Calculated properties

HSE06+D3(BJ)//r2SCAN+rVV10 gives Ag_2 cluster on monolayer WSe2 (most stable configuration found, no reaction with the surface) (remark: the same calculation in r2SCAN+rVV10 missed its lab check) a binding energy per atom relative to isolated adatoms (positive = bound) of 0.56 eV, a dissociation energy for loss of one atom as an isolated adatom of 1.11 eV and a mean adsorption energy per atom relative to free atoms (positive = exothermic) of 1.32 eV.
DFT-r2SCAN predicts that C at the Σ7 (111) twist grain boundary in fcc Cu (one solute atom per 1.16 nm²) (remark: not checked against measurements) has a FS segregation energy with the solute in its most stable site on either fracture surface, interstitial site in bulk Cu as zero (negative = bound) of -0.32 eV.
PBE0-D3(BJ)//ωB97X-D3(BJ) gives gaseous AuS⁺ (triplet, cation of: gold monosulfide) (remark: the singlet is spin-contaminated, so the true gap is probably about twice this) a ΔE(triplet → singlet) excluding zero-point energy of 0.35 eV.
transition-state theory on HSE06-D3(BJ)//r2SCAN+rVV10 with a ωB97M-V cluster correction gives the etch step (*O)(*Si)(*SiF)SiF + HF(g) → (*O)(*SiF)SiF2 + *SiH (HF breaking the Si-Si back bond; O inserted in one of its back bonds) on Si(100)-(2×1), with one F on each dimer atom (1.18 nm² cell) (remark: r2SCAN+rVV10 missed its lab check on barriers) a log₁₀ of the barrier-crossing rate (s⁻¹ per free site) from the gas phase at 25 °C and 1 Torr of -17.9, a log₁₀ of the barrier-crossing rate (s⁻¹ per free site) from the gas phase at 250 °C and 1 Torr of -8.9, a log₁₀ of the barrier-crossing rate (s⁻¹ per free site) from the gas phase at 600 °C and 1 Torr of -4.0, a log₁₀[k(25 °C)/s⁻¹] for reaction from the adsorbed complex of -14.7, a log₁₀[k(250 °C)/s⁻¹] for reaction from the adsorbed complex of -3.2 and a log₁₀[k(600 °C)/s⁻¹] for reaction from the adsorbed complex of 2.9.
HSE06 (relaxed in HSE06) predicts that nitrogen incorporated in place of oxygen in an amorphous In-Zn-O network (In-to-Zn ratio of 1 to 3) (O site, d(O–Zn) = 1.95, 1.98, 2.01 Å and d(O–In) = 2.22 Å in the defect-free cell) (remark: a learned potential made the glass; not checked against measurements, and a related check on crystals missed; one site in one model) has a correlation energy U of -0.15 eV.
ωB97M-V/SMD//B3LYP-D4 gives the reaction in water in which H2SO5 oxidizes the Si–C bond of SiF3-CH3 (a molecular model of an organosilicate low-k material) (1 mol dm⁻³ preassociated etchant, 3 further water molecules treated explicitly, oxidation in more than one elementary step) (remark: this method missed its lab check) a ΔE_el(separated reactants → reactant complex) of -16.4 kJ/mol, a ΔE_elec of TS1 (Si–O formation, H transfer) vs. separated reactants of 21.3 kJ/mol, an E_elec rel. to isolated reactants (INT, adduct) of 13.2 kJ/mol and an electronic energy of the post-reactive complex measured from the reactants at infinite separation of -364.2 kJ/mol.
DD-PBE0 on HSE06 geometries predicts that silver replacing zinc (Ag_Zn) in wurtzite zinc(II) oxide (charge 0, spin 1/2, about C3v symmetry, nucleus: Ag with 4 O at 2.08 to 2.21 Å, part of the defect and with the most spin) (remark: transition-metal guests' couplings missed their lab check; the orbital term is left out, and may be large) has an isotropic hyperfine coupling constant of ¹⁰⁷Ag of 100 MHz and a silver-107 anisotropic hyperfine interaction parameter b (with A∥ = a + 2b) of -33.6 MHz.
ωB97M-V//ωB97X-D3(BJ) predicts that the gas-phase dissociative ionization e⁻ + NiCl2(cod) → NiCl(cod) + Cl⁺ + 2 e⁻ (cod: 1,5-cyclooctadiene) (remark: not checked against measurements; the double hybrid and the other functionals disagree) has a 0 K thermochemical threshold energy of 15.74 eV.
HSE06 on r2SCAN geometries predicts that a Ga atom (bonded to 4 O; 3.04 Å from the defect) at an O vacancy (charge +2; the missing O was bonded to 2 Ga and 2 Zn; nearest metals Ga at 2.2 Å, Ga at 2.4 Å, Zn at 2.5 Å, Zn at 2.7 Å and Ga at 3.0 Å) in amorphous Ga-Zn oxide (Ga:Zn = 5:1) (remark: such values missed their lab check; a learned potential made the glass; includes a lasting rearrangement of the glass; the sign means little, as η is near 1) has a ⁷¹Ga quadrupole coupling constant (C_Q) of 15.3 MHz.
HISS gives O vacancy near the amorphous HfO2/amorphous InGaZnO4 interface (4.1 Å from interface 2 in a-InGaZnO4, coordinated by 1 Ga and 3 In) (remark: one site in one model; one charge is only metastable; the glass itself may hold the carrier; the defect moves or rebonds away from this site; a nearby site is lower; a lower state of another sort isn't counted; a lower structure may be missing; the same calculation in HSE06 missed its lab check) an E_t − E_v (+2/+1), a-InGaZnO4 of 4.20 eV and an E_t − E_v (+2/0), a-InGaZnO4 of 3.69 eV.
RPBE gives CF adsorbed on Ru(0001), with a quarter layer of O in hcp hollows (2×2) (coverage 0.99 per nm², intact) (remark: at best metastable, as a reacted form is lower in r2SCAN+rVV10) a shortest C(adsorbate)-Ru(surface) bond length of 2.02 Å.
harmonic transition-state theory on rev-vdW-DF2 gives the reaction Mo(CH3)Cl4* + H* → MoCl4* + CH4* on Mo(110) (remark: this method missed its lab check on barriers; the path may rise further; only an estimate, as no saddle converged; a reactant or product has no intact minimum; further bonds break past the saddle) a common logarithm of the rate constant of the back reaction in s⁻¹ per site, at 300 °C and unit coverages of 3.5.